Relaxed structures from a DFT study of the reaction Al(CH3)3(g) → Al(CH3)2* + CH3* (dissociative adsorption) at the two atoms of one dimer (bare Si and bare Si) on otherwise H-covered 3C-SiC(001)-2×1

They can include metastable forms and reference structures, such as a clean host or a free molecule. Learned potentials proposed many of the starting structures, and made any amorphous part.

A slab (C48H30Si64), relaxed in r2SCAN+rVV10 with the first 48 atoms held:
142
Lattice="12.311 0 0 0 12.311 0 0 0 27.5" pbc="T T F"
H 1.539 1.739 6
H 4.617 1.739 6
H 7.694 1.739 6
H 10.772 1.739 6
H 1.539 4.416 6
H 4.617 4.416 6
H 7.694 4.416 6
H 10.772 4.416 6
H 1.539 7.895 6
H 4.617 7.895 6
H 7.694 7.895 6
H 10.772 7.895 6
H 1.539 10.572 6
H 4.617 10.572 6
H 7.694 10.572 6
H 10.772 10.572 6
Si 1.539 1.21 7.393
Si 4.617 1.21 7.393
Si 7.694 1.21 7.393
Si 10.772 1.21 7.393
Si 1.539 4.946 7.393
Si 4.617 4.946 7.393
Si 7.694 4.946 7.393
Si 10.772 4.946 7.393
Si 1.539 7.365 7.393
Si 4.617 7.365 7.393
Si 7.694 7.365 7.393
Si 10.772 7.365 7.393
Si 1.539 11.101 7.393
Si 4.617 11.101 7.393
Si 7.694 11.101 7.393
Si 10.772 11.101 7.393
C 0 1.539 8.399
C 3.078 1.539 8.399
C 6.156 1.539 8.399
C 9.233 1.539 8.399
C 0 4.617 8.399
C 3.078 4.617 8.399
C 6.156 4.617 8.399
C 9.233 4.617 8.399
C 0 7.694 8.399
C 3.078 7.694 8.399
C 6.156 7.694 8.399
C 9.233 7.694 8.399
C 0 10.772 8.399
C 3.078 10.772 8.399
C 6.156 10.772 8.399
C 9.233 10.772 8.399
Si 3.09 0 9.527
Si 6.142 0 9.527
Si 9.245 0 9.526
Si 12.299 0 9.527
Si 3.091 3.078 9.458
Si 6.143 3.079 9.458
Si 9.246 3.077 9.454
Si 12.302 3.077 9.456
Si 3.09 6.156 9.529
Si 6.135 6.156 9.527
Si 9.241 6.156 9.525
Si 12.301 6.156 9.524
Si 3.091 9.233 9.458
Si 6.143 9.232 9.458
Si 9.246 9.234 9.454
Si 12.302 9.234 9.456
C 1.54 3.079 10.535
C 7.702 3.075 10.532
C 1.54 9.232 10.535
C 7.702 9.236 10.532
C 1.539 0 10.576
C 4.615 0 10.627
C 7.695 0 10.573
C 10.771 0 10.628
C 4.616 3.08 10.591
C 10.773 3.075 10.582
C 1.538 6.156 10.575
C 4.613 6.155 10.634
C 7.689 6.156 10.574
C 10.77 6.156 10.624
C 4.616 9.231 10.591
C 10.773 9.236 10.582
Si 1.54 1.552 11.624
Si 7.693 1.55 11.623
Si 1.541 4.605 11.626
Si 7.648 4.602 11.62
Si 1.541 7.706 11.626
Si 7.648 7.709 11.62
Si 1.54 10.759 11.624
Si 7.693 10.761 11.623
Si 4.616 1.551 11.719
Si 10.771 1.551 11.718
Si 4.616 4.608 11.733
Si 10.782 4.601 11.704
Si 4.616 7.703 11.733
Si 10.782 7.71 11.704
Si 4.616 10.76 11.719
Si 10.771 10.76 11.718
C 0.019 1.545 12.758
C 3.057 1.546 12.762
C 6.176 1.541 12.757
C 9.212 1.547 12.759
C 0.017 4.607 12.751
C 3.049 4.616 12.774
C 6.175 4.602 12.764
C 9.232 4.6 12.763
C 0.017 7.704 12.752
C 3.049 7.695 12.773
C 6.175 7.709 12.764
C 9.232 7.711 12.763
C 0.019 10.766 12.758
C 3.057 10.765 12.761
C 6.176 10.77 12.757
C 9.212 10.764 12.759
Si 8.638 6.155 13.522
Si 0.348 0 13.789
Si 2.729 0 13.791
Si 6.502 0 13.787
Si 8.883 0 13.789
Si 0.346 3.077 13.803
Si 2.727 3.078 13.811
Si 6.485 3.077 13.806
Si 8.866 3.067 13.814
Si 0.312 6.156 13.782
Si 2.715 6.156 13.816
Si 0.346 9.234 13.803
Si 2.727 9.233 13.811
Si 6.485 9.234 13.806
Si 8.866 9.244 13.814
Si 6.319 6.155 14
H 11.803 6.155 15.032
H 3.436 0 15.097
H 5.794 0 15.093
H 9.596 0 15.093
H 11.948 0 15.093
H 3.437 3.073 15.114
H 5.784 3.072 15.114
H 9.598 3.068 15.104
H 11.932 3.083 15.099
H 3.384 6.156 15.139
H 3.437 9.238 15.114
H 5.784 9.239 15.114
H 9.598 9.243 15.104
H 11.932 9.228 15.099

A slab (AlC51H39Si64), relaxed in r2SCAN+rVV10 with the first 48 atoms held:
155
Lattice="12.311 0 0 0 12.311 0 0 0 27.5" pbc="T T F"
H 1.539 1.739 6
H 4.617 1.739 6
H 7.694 1.739 6
H 10.772 1.739 6
H 1.539 4.416 6
H 4.617 4.416 6
H 7.694 4.416 6
H 10.772 4.416 6
H 1.539 7.895 6
H 4.617 7.895 6
H 7.694 7.895 6
H 10.772 7.895 6
H 1.539 10.572 6
H 4.617 10.572 6
H 7.694 10.572 6
H 10.772 10.572 6
Si 1.539 1.21 7.393
Si 4.617 1.21 7.393
Si 7.694 1.21 7.393
Si 10.772 1.21 7.393
Si 1.539 4.946 7.393
Si 4.617 4.946 7.393
Si 7.694 4.946 7.393
Si 10.772 4.946 7.393
Si 1.539 7.365 7.393
Si 4.617 7.365 7.393
Si 7.694 7.365 7.393
Si 10.772 7.365 7.393
Si 1.539 11.101 7.393
Si 4.617 11.101 7.393
Si 7.694 11.101 7.393
Si 10.772 11.101 7.393
C 0 1.539 8.399
C 3.078 1.539 8.399
C 6.156 1.539 8.399
C 9.233 1.539 8.399
C 0 4.617 8.399
C 3.078 4.617 8.399
C 6.156 4.617 8.399
C 9.233 4.617 8.399
C 0 7.694 8.399
C 3.078 7.694 8.399
C 6.156 7.694 8.399
C 9.233 7.694 8.399
C 0 10.772 8.399
C 3.078 10.772 8.399
C 6.156 10.772 8.399
C 9.233 10.772 8.399
Si 3.092 0 9.524
Si 6.144 0 9.525
Si 9.243 0 9.525
Si 12.297 0 9.526
Si 3.094 3.078 9.455
Si 6.149 3.078 9.457
Si 9.241 3.078 9.457
Si 12.296 3.079 9.457
Si 3.096 6.156 9.526
Si 6.145 6.156 9.529
Si 9.238 6.156 9.529
Si 12.295 6.156 9.528
Si 3.094 9.233 9.455
Si 6.149 9.233 9.457
Si 9.241 9.233 9.457
Si 12.296 9.232 9.457
C 1.538 3.078 10.537
C 7.699 3.08 10.531
C 1.538 9.232 10.537
C 7.699 9.231 10.531
C 1.539 0 10.575
C 4.615 0 10.625
C 7.695 0 10.573
C 10.771 0 10.629
C 4.615 3.074 10.581
C 10.772 3.081 10.591
C 1.539 6.155 10.58
C 4.615 6.156 10.626
C 7.693 6.156 10.575
C 10.769 6.156 10.633
C 4.615 9.237 10.581
C 10.772 9.23 10.591
Si 1.542 1.55 11.622
Si 7.69 1.555 11.617
Si 1.554 4.602 11.621
Si 7.669 4.613 11.637
Si 1.554 7.709 11.621
Si 7.668 7.698 11.637
Si 1.541 10.761 11.622
Si 7.69 10.756 11.617
Si 4.622 1.551 11.712
Si 10.767 1.552 11.717
Si 4.638 4.6 11.715
Si 10.753 4.607 11.722
Si 4.638 7.711 11.715
Si 10.752 7.704 11.722
Si 4.621 10.76 11.712
Si 10.767 10.759 11.717
C 6.174 4.606 12.747
C 6.173 7.706 12.747
C 0.02 1.544 12.758
C 3.06 1.544 12.76
C 6.175 1.542 12.755
C 9.21 1.545 12.759
C 0.012 4.608 12.771
C 3.071 4.605 12.761
C 9.205 4.613 12.773
C 0.011 7.702 12.773
C 3.071 7.706 12.761
C 9.204 7.699 12.772
C 0.019 10.767 12.758
C 3.06 10.766 12.76
C 6.175 10.769 12.755
C 9.21 10.767 12.759
Si 0.446 6.154 13.7
Si 8.734 6.156 13.75
Si 0.35 0 13.788
Si 2.733 0 13.788
Si 6.499 0 13.782
Si 8.878 0 13.787
Si 0.359 3.067 13.801
Si 2.743 3.075 13.805
Si 6.479 3.09 13.793
Si 8.857 3.073 13.796
Si 2.802 6.155 13.786
Si 0.358 9.244 13.801
Si 2.742 9.236 13.805
Si 6.478 9.221 13.793
Si 8.857 9.238 13.795
Si 6.344 6.156 13.973
H 3.435 0 15.097
H 5.791 0 15.089
H 9.593 0 15.091
H 11.952 0 15.095
H 3.44 3.075 15.116
H 5.775 3.075 15.101
H 9.587 3.064 15.098
H 11.939 3.075 15.095
H 3.381 6.155 15.15
H 3.44 9.235 15.117
H 5.775 9.235 15.101
H 9.587 9.247 15.098
H 11.937 9.238 15.094
H 12.214 6.147 15.172
H 10.159 5.212 15.439
H 10.175 7.099 15.428
C 9.612 6.16 15.5
H 8.859 6.172 16.288
Al 11.446 6.154 16.791
H 11.102 3.63 17.226
H 11.102 8.669 17.263
H 0.481 8.218 17.428
H 0.458 4.104 17.517
C 11.73 4.428 17.626
C 11.769 7.879 17.613
H 11.531 4.509 18.699
H 11.65 7.793 18.697

A slab (AlC51H39Si64), relaxed in r2SCAN+rVV10 with the first 48 atoms held:
155
Lattice="12.311 0 0 0 12.311 0 0 0 27.5" pbc="T T F"
H 1.539 1.739 6
H 4.617 1.739 6
H 7.694 1.739 6
H 10.772 1.739 6
H 1.539 4.416 6
H 4.617 4.416 6
H 7.694 4.416 6
H 10.772 4.416 6
H 1.539 7.895 6
H 4.617 7.895 6
H 7.694 7.895 6
H 10.772 7.895 6
H 1.539 10.572 6
H 4.617 10.572 6
H 7.694 10.572 6
H 10.772 10.572 6
Si 1.539 1.21 7.393
Si 4.617 1.21 7.393
Si 7.694 1.21 7.393
Si 10.772 1.21 7.393
Si 1.539 4.946 7.393
Si 4.617 4.946 7.393
Si 7.694 4.946 7.393
Si 10.772 4.946 7.393
Si 1.539 7.365 7.393
Si 4.617 7.365 7.393
Si 7.694 7.365 7.393
Si 10.772 7.365 7.393
Si 1.539 11.101 7.393
Si 4.617 11.101 7.393
Si 7.694 11.101 7.393
Si 10.772 11.101 7.393
C 0 1.539 8.399
C 3.078 1.539 8.399
C 6.156 1.539 8.399
C 9.233 1.539 8.399
C 0 4.617 8.399
C 3.078 4.617 8.399
C 6.156 4.617 8.399
C 9.233 4.617 8.399
C 0 7.694 8.399
C 3.078 7.694 8.399
C 6.156 7.694 8.399
C 9.233 7.694 8.399
C 0 10.772 8.399
C 3.078 10.772 8.399
C 6.156 10.772 8.399
C 9.233 10.772 8.399
Si 3.092 0 9.524
Si 6.144 0 9.525
Si 9.243 0 9.525
Si 12.297 0 9.526
Si 3.093 3.078 9.455
Si 6.148 3.078 9.457
Si 9.241 3.078 9.457
Si 12.296 3.079 9.457
Si 3.096 6.155 9.526
Si 6.145 6.156 9.529
Si 9.238 6.156 9.529
Si 12.295 6.156 9.528
Si 3.094 9.233 9.455
Si 6.149 9.233 9.457
Si 9.241 9.233 9.457
Si 12.296 9.232 9.457
C 1.538 3.079 10.538
C 7.699 3.079 10.531
C 1.538 9.233 10.537
C 7.699 9.231 10.531
C 1.539 0 10.575
C 4.615 0 10.625
C 7.695 0 10.573
C 10.771 0 10.629
C 4.615 3.074 10.581
C 10.772 3.081 10.591
C 1.539 6.156 10.58
C 4.615 6.155 10.626
C 7.693 6.155 10.575
C 10.769 6.156 10.633
C 4.615 9.237 10.581
C 10.772 9.23 10.591
Si 1.542 1.55 11.622
Si 7.69 1.555 11.617
Si 1.554 4.602 11.622
Si 7.668 4.613 11.637
Si 1.554 7.709 11.621
Si 7.669 7.698 11.637
Si 1.542 10.761 11.622
Si 7.69 10.756 11.617
Si 4.621 1.551 11.712
Si 10.767 1.552 11.717
Si 4.638 4.6 11.715
Si 10.752 4.607 11.722
Si 4.638 7.711 11.715
Si 10.753 7.704 11.722
Si 4.622 10.76 11.712
Si 10.767 10.759 11.717
C 6.173 4.605 12.746
C 6.174 7.706 12.746
C 0.02 1.544 12.758
C 3.06 1.545 12.76
C 6.175 1.542 12.754
C 9.21 1.544 12.759
C 0.011 4.609 12.773
C 3.071 4.605 12.761
C 9.204 4.613 12.772
C 0.011 7.702 12.773
C 3.071 7.706 12.761
C 9.204 7.698 12.773
C 0.02 10.767 12.758
C 3.06 10.767 12.759
C 6.175 10.769 12.755
C 9.21 10.767 12.759
Si 0.445 6.156 13.702
Si 8.734 6.155 13.75
Si 0.351 0 13.788
Si 2.734 0 13.788
Si 6.499 0 13.782
Si 8.878 0 13.786
Si 0.358 3.066 13.801
Si 2.743 3.075 13.805
Si 6.478 3.09 13.793
Si 8.856 3.073 13.795
Si 2.802 6.155 13.786
Si 0.361 9.244 13.801
Si 2.744 9.236 13.805
Si 6.479 9.221 13.793
Si 8.857 9.238 13.796
Si 6.343 6.155 13.972
H 3.435 0.001 15.098
H 5.791 0.001 15.089
H 9.592 0 15.091
H 11.951 0.001 15.094
H 3.44 3.075 15.116
H 5.774 3.077 15.101
H 9.588 3.065 15.097
H 11.938 3.072 15.094
H 3.44 9.235 15.116
H 5.775 9.236 15.101
H 9.59 9.248 15.097
H 11.943 9.237 15.096
H 3.381 6.155 15.15
H 12.216 6.162 15.178
H 10.154 5.204 15.437
H 10.171 7.091 15.435
C 9.608 6.153 15.501
H 8.853 6.16 16.287
Al 11.438 6.136 16.794
H 11.109 3.61 17.22
H 11.217 8.685 17.164
H 0.468 4.083 17.484
C 11.743 4.406 17.612
C 11.705 7.846 17.66
H 0.458 8.086 17.736
H 11.563 4.483 18.688
H 11.321 7.79 18.684

A slab (AlC51H39Si64), relaxed in r2SCAN+rVV10 with the first 48 atoms held:
155
Lattice="12.311 0 0 0 12.311 0 0 0 27.5" pbc="T T F"
H 1.539 1.739 6
H 4.617 1.739 6
H 7.694 1.739 6
H 10.772 1.739 6
H 1.539 4.416 6
H 4.617 4.416 6
H 7.694 4.416 6
H 10.772 4.416 6
H 1.539 7.895 6
H 4.617 7.895 6
H 7.694 7.895 6
H 10.772 7.895 6
H 1.539 10.572 6
H 4.617 10.572 6
H 7.694 10.572 6
H 10.772 10.572 6
Si 1.539 1.21 7.393
Si 4.617 1.21 7.393
Si 7.694 1.21 7.393
Si 10.772 1.21 7.393
Si 1.539 4.946 7.393
Si 4.617 4.946 7.393
Si 7.694 4.946 7.393
Si 10.772 4.946 7.393
Si 1.539 7.365 7.393
Si 4.617 7.365 7.393
Si 7.694 7.365 7.393
Si 10.772 7.365 7.393
Si 1.539 11.101 7.393
Si 4.617 11.101 7.393
Si 7.694 11.101 7.393
Si 10.772 11.101 7.393
C 0 1.539 8.399
C 3.078 1.539 8.399
C 6.156 1.539 8.399
C 9.233 1.539 8.399
C 0 4.617 8.399
C 3.078 4.617 8.399
C 6.156 4.617 8.399
C 9.233 4.617 8.399
C 0 7.694 8.399
C 3.078 7.694 8.399
C 6.156 7.694 8.399
C 9.233 7.694 8.399
C 0 10.772 8.399
C 3.078 10.772 8.399
C 6.156 10.772 8.399
C 9.233 10.772 8.399
Si 3.089 0 9.523
Si 6.144 0 9.523
Si 9.246 0 9.523
Si 12.297 0 9.525
Si 3.091 3.078 9.454
Si 6.148 3.079 9.457
Si 9.244 3.079 9.458
Si 12.297 3.079 9.458
Si 3.092 6.156 9.525
Si 6.147 6.156 9.529
Si 9.243 6.156 9.53
Si 12.295 6.156 9.529
Si 3.091 9.233 9.454
Si 6.148 9.232 9.457
Si 9.244 9.232 9.458
Si 12.297 9.232 9.458
C 1.54 3.079 10.535
C 7.698 3.083 10.535
C 1.54 9.232 10.536
C 7.698 9.228 10.536
C 1.537 0 10.573
C 4.614 0 10.62
C 7.696 0 10.566
C 10.772 0 10.626
C 4.615 3.076 10.581
C 10.771 3.082 10.593
C 1.54 6.155 10.577
C 4.616 6.156 10.626
C 7.696 6.156 10.581
C 10.769 6.156 10.635
C 4.615 9.235 10.581
C 10.771 9.229 10.593
Si 1.537 1.55 11.621
Si 7.695 1.551 11.613
Si 1.538 4.603 11.622
Si 7.692 4.611 11.64
Si 1.538 7.708 11.622
Si 7.692 7.7 11.639
Si 1.537 10.761 11.621
Si 7.695 10.76 11.613
Si 4.618 1.549 11.708
Si 10.768 1.551 11.716
Si 4.627 4.6 11.711
Si 10.761 4.608 11.731
Si 4.627 7.711 11.711
Si 10.761 7.703 11.731
Si 4.618 10.762 11.708
Si 10.768 10.76 11.716
C 6.177 1.538 12.741
C 6.177 10.773 12.741
C 0.018 1.545 12.759
C 3.058 1.543 12.753
C 9.209 1.543 12.753
C 0.023 4.611 12.765
C 3.068 4.607 12.762
C 6.171 4.604 12.752
C 9.208 4.619 12.791
C 0.023 7.7 12.765
C 3.068 7.704 12.763
C 6.171 7.706 12.752
C 9.208 7.692 12.79
C 0.018 10.766 12.759
C 3.058 10.768 12.753
C 9.209 10.768 12.753
Si 0.348 0 13.789
Si 2.731 0 13.786
Si 6.5 0 13.776
Si 8.881 0 13.783
Si 0.348 3.075 13.804
Si 2.728 3.068 13.798
Si 6.493 3.069 13.785
Si 8.873 3.067 13.805
Si 0.359 6.155 13.784
Si 2.733 6.155 13.755
Si 8.836 6.156 13.845
Si 0.348 9.236 13.805
Si 2.728 9.242 13.799
Si 6.493 9.242 13.785
Si 8.873 9.244 13.805
Si 6.43 6.155 13.853
H 3.439 0 15.091
H 5.783 0.002 15.077
H 9.592 0 15.088
H 11.952 0 15.095
H 5.762 3.026 15.07
H 9.583 3.021 15.109
H 3.436 3.058 15.1
H 11.944 3.081 15.108
H 3.412 6.155 15.128
H 12.043 6.155 15.122
H 11.945 9.231 15.109
H 3.437 9.253 15.1
H 5.765 9.284 15.071
H 9.583 9.29 15.109
C 9.52 6.158 15.605
H 10.126 5.276 15.813
H 10.13 7.039 15.808
Al 5.236 6.153 16.054
H 8.685 6.162 16.309
H 4.5 3.718 16.748
H 4.536 8.607 16.74
C 5.113 4.526 17.147
C 5.113 7.779 17.149
H 6.113 4.107 17.308
H 6.121 8.166 17.339
H 4.713 4.796 18.129
H 4.682 7.515 18.119
